Computed values

Formula; Case; Theory; Remark; Energy of segregation from the most favorable bulk Ru site (negative for exothermic segregation) [eV]
interstitial O at the asymmetric 70° grain boundary (10 -6 -4 1)/(8 -6 -2 -9) in hcp Ru; site ranked 71 of 137 from the most stable by a learned potential, 0.99 solute atoms per nm²; DFT-PBEsol; not checked against measurements; -1.07